Computed values

crystal  symmetry  case  functional  remark  result
silicon carbide  F-43m  S substituting for C at the Si core of a 90° Shockley partial, Burgers vector 1/6⟨112⟩, line along ⟨110⟩, glide plane (111), core structure: glide set, with the double-period reconstruction, one defect per 12.3 Å of line  r²SCAN  -  shortest interatomic distance from S in the bulk crystal (charge state +2) 2.18 Å; net charge on the sulfur atom from Löwdin population analysis, for the bulk defect with total charge +2 0.02 e
SiH3N(CH3)2* → N(CH3)2* + SiH3* on CoSi2(111) with Si termination and a CH2CHCH2 precoverage of 6.3 per nm²  -  surface cell area 1.12 nm²  harmonic transition-state theory on r2SCAN+rVV10//rev-vdW-DF2  the same calculation in rev-vdW-DF2 missed its lab check on clean surfaces' barriers; the surface itself rearranges; the barrier may be too high, as the path starts above the reactants' lowest state; the layer rearranges into a higher form than its reference, and a lower one may exist; the search may have missed a lower arrangement of the layer; the barrier may be too low, as DFT didn't follow the whole path; a lower path may have been missed; may be too fast, as any rise to the separated fragments isn't counted  200 °C forward rate constant, log10(k/s⁻¹) -72.1; 300 °C forward rate constant, log10(k/s⁻¹) -58.0; 400 °C forward rate constant, log10(k/s⁻¹) -48.2
α-cristobalite SiO2(101) at a hydroxyl coverage of 4.9 nm⁻² (one OH per silanol Si)  -  reaction O-H* + O-SiH3* → (O)2SiH2* + H2 (later ligand exchange; following O-H* + SiH3(NiPr2) → O-SiH3* + HNiPr2; the grafted Si is bonded to one O of the surface), 1.63 nm² supercell  r2SCAN+rVV10  -  length of the newly formed Si–O bond in the product 1.64 Å
hydroxylated monoclinic HfO2(-111) with terminal and bridging OH densities of 2.3 and 2.3 nm⁻² respectively  -  band of the skeletal bend at Mo bonded to Cl and four O (mixed with the skeletal bend at Hf bonded to seven O; one mode per cell) at the reacting site after the step O-H* + MoO2Cl2 → O-MoO2Cl* + HCl, cell area 1.3 nm²  r2SCAN+rVV10  not checked against measurements; the product may have lower forms; less sure, as it couples to atoms that were held  IR intensity per cell with the field normal to the surface 0.1 km/mol
amorphous In-Ga oxide (In:Ga = 1:1)  -  O atom (bonded to 2 In and 1 Ga; 2.39 Å from the defect) at an O vacancy holding one H (charge -1; as H on metal; the missing O was bonded to 3 In and 1 Ga; nearest metals Ga at 1.5 Å, In at 2.4 Å, In at 2.4 Å, In at 2.5 Å and Ga at 3.6 Å)  HSE06 on r2SCAN geometries  such values missed their lab check; a learned potential made the glass; it may ionize in a larger cell; metals trap two of the electrons, and in HSE06 such forms are almost never as stable as charge +1  ¹⁷O NMR quadrupolar coupling parameter C_Q 5.75 MHz
silicon  -  Cl_i, charge 0, spin 1/2, about C2 symmetry, nucleus: Si with 4 Si at 2.35 to 2.36 Å, 4.46 Å from the atom with the most spin, mean of 2 alike  HSE06  the cell is far too small for this state; sensitive to the k-mesh; rough, as it's sensitive to the k-mesh; the isotropic part lacks core polarization  ²⁹Si principal hyperfine coupling constant (smallest in magnitude) -13.7 MHz; intermediate-magnitude principal value of the ²⁹Si hyperfine tensor -13.9 MHz; largest-magnitude principal value of the ²⁹Si hyperfine tensor -14.8 MHz
amorphous In-Ga-Zn oxide (In:Ga:Zn = 3:2:1)  -  H atom (of a hydroxyl; nearest O at 0.974 and 2.04 Å; its O has Ga at 2.04 Å (which has 5 O), Zn at 2.19 Å (5 O), In at 2.21 Å (7 O)) at interstitial H (charge +1; as a hydroxyl; nearest metals Zn at 2.3 Å, Ga at 2.4 Å, In at 2.6 Å, Ga at 3.0 Å and In at 3.0 Å)  r²SCAN  such values missed their lab check, which had only other elements; a learned potential made the glass  ²H quadrupole coupling constant C_Q 0.271 MHz; η (EFG) 0.06
aluminum nitride  -  As_N, charge-neutral  PBEsol (partly with r2SCAN force constants) + T-matrix  not checked against measurements  frequency of the lowest phonon-scattering resonance, sharp or broad, determined from scattering phase shifts 3.6 THz
Zn substituting for Al at the Σ5 (310)[001] symmetric tilt grain boundary in L12 Al3Sc  -  one solute atom per 1.06 nm²  GGA-PBEsol  not checked against measurements  solute binding energy at the most stable site relative to a substitutional site in bulk Al3Sc, negative if bound -0.25 eV
a-In-Ga-Zn-O (In:Ga:Zn = 1:4:1) containing an F_i defect  -  site where it relaxes to a fluoride ion in the -1 charge state, F coordinated to Ga (1.88 Å) and In (2.18 Å), Fermi level at the CBM, relative to ½F2  HSE06 (relaxed in HSE06)  a learned potential made the glass; not checked against measurements; one site in one model  formation energy in charge state -1 -3.86 eV
the gas-phase dissociative ionization e⁻ + Fe(CO)4(PMe3) → Fe(CO)3(PMe3) + CO⁺ + 2 e⁻  -  -  ωB97M-V//ωB97X-D3(BJ)  not checked against measurements; the double hybrid and the other functionals disagree; a ground state's spin is unsure  thermochemical threshold E_th(0 K) 15.75 eV
amorphous In-Ga oxide (In:Ga = 1:2)  -  O atom (bonded to 3 Ga; 3.39 Å from the defect) at interstitial H (charge +1; as a hydroxyl; nearest metals Ga at 2.4 Å, Ga at 2.5 Å, In at 3.0 Å, Ga at 3.2 Å and Ga at 3.3 Å)  HSE06 on r2SCAN geometries  such values missed their lab check; a learned potential made the glass; includes a lasting rearrangement of the glass  ¹⁷O NMR quadrupolar coupling parameter C_Q 4.88 MHz
bare W(110)  -  F atom (bonded to C; one of 3 alike) of intact adsorbed CF3COOH, coverage 0.88 per nm²  r2SCAN ΔSCF on r2SCAN+rVV10 geometries  its lab check passed, but had no case like this  F 1s binding energy (referenced to the Fermi level, calibrated to one measured line) 687.73 eV
gallium nitride  -  Ca_Ga–Be_Ga pair, charge -1, spin 1/2, about C1 symmetry, nucleus: Ga with 4 N at 1.92 to 1.96 Å, 1.96 Å from the atom with the most spin  r2SCAN on HSE06 geometries  the sign means little, as η is near 1  C_Q(⁶⁹Ga) -12.0 MHz
A-lanthanum oxide  -  Sb_La, M_tot = 1 μ_B at q = +1, M_tot = 0 μ_B at q = 0  HISS  one charge is never the lowest (negative U); the host also self-traps holes; such values missed their lab check  PL band width W(0 K) for hole capture by the 0 state 0.50 eV
rhombohedral lanthanum aluminate  R-3c  vanadium incorporated on the Al sublattice, M_tot = 2 μ_B at q = 0, M_tot = 3 μ_B at q = -1  HISS + one-dimensional multiphonon theory with HSE06 coupling  such values missed their lab check badly, and real capture can be far faster  σ_n (direct multiphonon, 300 K, q = 0) 7.7e-17 cm²
reaction Rh(CH2CHCHCH2)(Cp)* → Rh(CH2CHCHCH2)* + (Cp)* on Rh(211) precovered with 7.9 NH per nm²  -  surface cell area 1.78 nm²  harmonic transition-state theory on RPBE//rev-vdW-DF2  may be too fast, as any rise to the separated fragments isn't counted  log10 of the reactive sticking probability at 300 °C, assuming no blocking by the layer -26.1
cubic diamond (carbon)  -  H_i–Mg_C pair, charge +1, spin 1, about C3v symmetry, nucleus: Mg with 1 H at 1.58 Å and 10 C at 1.82 to 2.59 Å, part of the defect, 1.82 Å from the atom with the most spin  PBEsol on HSE06 geometries  -  ²⁵Mg nuclear quadrupole coupling constant 16.9 MHz; Voronoi spin population of the atom 0.096 electrons
wurtzite ZnO(10-10) fluorinated to 11.9 F/nm²  -  surface Zn atom (bonded to 2 O and F, and to F of the adsorbate; 2.6 Å below the adsorbate-free surface's top heavy atom) beside intact adsorbed MoF6, adsorbed at a surface density of 0.75 × 10¹⁴ per cm²  r2SCAN on r2SCAN+rVV10 geometries  the surface is metastable, as it has a lower form; partly dissociated, with a bond stretched by over 18%; at best metastable, as a reacted form is lower; a bond of the surface opens  Zn Bader charge (ground state) 1.36 e; net Bader charge of the core-ionized zinc atom, core-hole charge included 1.96 e
PtAl2  Fm-3m  Ir on Pt's site  optB86b-vdW on r2SCAN geometries  not checked against measurements  solution energy of Ir relative to bulk Ir and bulk Pt 0.56 eV
GeH(SiH3)2–SiH3 + H2O (aqueous Ge–Si cleavage assisted by NH3, SiGe cluster model)  -  3 additional explicit water molecules, 1 M etchant, direct pathway without adduct formation  PBE0-D3(BJ)/SMD//B3LYP-D4  this method missed its lab check  Gibbs free energy of the reactant complex relative to the separated reactants at 25 °C 24.4 kJ mol⁻¹; ΔG‡(TS1) from separated reactants for Ge–O formation, Ge–Si cleavage and H transfer at 25 °C 166.0 kJ mol⁻¹; relative Gibbs energy ΔG of the intermediate (bond cleaved, incoming group bound to the central atom, 25 °C, separated reactants as zero) 148.5 kJ mol⁻¹; Gibbs free energy of the second transition state (H transfer) relative to the separated reactants at 25 °C 151.5 kJ mol⁻¹; ΔG(separated reactants → product complex) at 25 °C 52.5 kJ mol⁻¹
the reaction Si3H8* → SiH3SiH2SiH2* + H* on Si-terminated HfSi(210) (axes b < c < a)  -  -  harmonic transition-state theory on RPBE//rev-vdW-DF2  -  log10 of the probability of reaction per surface impingement from the gas at 300 °C -0.2
HfO2:Y (Pca2₁, 6.25% cation-site substitution, 1.56% of O sites vacant for charge balance)  -  (001) film, in-plane biaxial strain -3%, a single quasi-random Hf30Y2O63 configuration, best (lowest) unconstrained path found for reversing P in 32 f.u.  r2SCAN+rVV10  -  saddle-point volume per cation site 32.31 Å^3; calculated energy band gap (at the transition state) 3.9 eV
initially bare α-Al2O3(1-102) with 0.8 × 10¹⁴ O atoms/cm² each replaced by 2 F  -  reaction O(surface) + 2 HF(g) → 2 F(surface) + H2O(g), 1.22 nm² surface cell  RPBE//r2SCAN+rVV10  not checked against measurements  mean reaction energy between zero coverage and this coverage -1.80 eV
H2O(ad) → OH(ad) + H(ad) on EtCp/Mo(110) (EtCp precoverage 2.3 × 10¹⁴ cm⁻²)  -  surface cell area 1.75 nm²  harmonic transition-state theory on RPBE//rev-vdW-DF2  any barrier to entering the layer is left out  log10 of the reactive sticking probability at 300 °C, assuming no blocking by the layer -8.4
Si0.5Ge0.5(100)-(2×1):H (one H bonded to each dimer atom)  -  band of the rock of CH3 bonded to Si (the 3rd highest in wavenumber of 3 such; one mode per cell) at the reacting site after the step Si-H* + SiMe3(NMe2) → Si-SiMe3* + HNMe2, cell area 1.2 nm²  rev-vdW-DF2  not checked against measurements; one random arrangement of the alloy; the product may have lower forms  IR intensity per cell with the field normal to the surface 0.0 km/mol
CH2CH2I on Cp-precovered Ir(111) (1.9 Cp/nm²)  -  surface cell area 1.61 nm²  RPBE//rev-vdW-DF2  the same calculation in rev-vdW-DF2 missed its lab check on clean surfaces; the layer has a lower arrangement that the search missed  formation energy relative to CH4(g), HI(g) and H2(g) 2.29 eV
thermal ALD of MoSi2 on Si-terminated hexagonal MoSi2(10-11) from MoF5, then Si2Cl6, then H2  -  doses: 10 Pa for 2 s then 100 Pa for 10 s then 100 Pa for 10 s, with 5 s purges  a mean-field microkinetic model on rev-vdW-DF2 (worse than guessing on published processes)  this model missed its lab check; saturation is unsure, as dense layers rebuild the surface; no growth of MoSi2; that may be false, as this functional puts deposition too far uphill; not yet steady  net GPC (Mo, 200 °C) 0.00 atoms/nm²; net GPC (Si, 200 °C) -0.027 atoms/nm²
monoclinic ZrO2  P21/c  Al on Zr's site next to N on O's site, charge -1, spin 1/2, on the O site with 3 Zr at a mean 2.09 Å, about C1 symmetry, nucleus: Zr with 6 O at 2.05 to 2.31 Å and 1 N at 2.22 Å, 2.22 Å from the atom with the most spin  HSE06  this charge is never the stable one; the isotropic part is numerically unsure by about 3 MHz; the isotropic part lacks core polarization  isotropic hyperfine parameter a for zirconium-91 14.0 MHz
AlH(CH3)Cl adspecies on the Al termination of NiAl(100)  -  -  detailed balance with unit sticking on r2SCAN+rVV10//rev-vdW-DF2  the same calculation in rev-vdW-DF2 missed its lab check on binding energies  base-10 logarithm of the desorption rate constant in s⁻¹ at 200 °C -11.3; base-10 logarithm of the desorption rate constant in s⁻¹ at 300 °C -6.3; base-10 logarithm of the desorption rate constant in s⁻¹ at 400 °C -2.9
2H-MoTe2 (monolayer, free-standing), defect: NH2_Te  -  -  rev-vdW-DF2  such values missed their lab check  (+/0) donor level above the valence band 0.73 eV; (+/0) donor level below the conduction band 0.38 eV; CTL (+1/0) w.r.t. vacuum -4.35 eV
amorphous Hf2Si2O5N2  -  reaction Hf-N + H2 → Hf-H + H-N of one molecule with one Hf-N bond, at one 2.05 Å bond picked for a low transition state, with the attacked Hf bonded to 4 O and 1 N, and the leaving N to 1 Si and 2 Hf at angles of 99° and 122° to the bond  r2SCAN+rVV10  this method missed its lab check on reaction energies; a learned potential made the glass; other bonds change too; the search is unsure in glasses with a metal; the attacked bond doesn't fully break  ΔG of reaction at 25 °C, 1 bar per gas 0.62 eV; ΔG of reaction at 400 °C, 1 bar per gas 1.14 eV; ΔG of reaction at 900 °C, 1 bar per gas 1.84 eV